Simulation summary

Compound & Space group & Case & Theory & Energy relative to the unstrained structure [meV per atom] & Uniaxial stress (tension positive) [GPa] \\
\hline
W3GeSi5 & Fmm2 & -3% uniaxial strain along [001] & r²SCAN & 21.96 & -17.69 \\
NaTa₃O₈ & Pmmn & -1.2% uniaxial strain along [010] & SevenNet-0+D3(BJ) (machine-learned potential) & 0.740 & -1.381 \\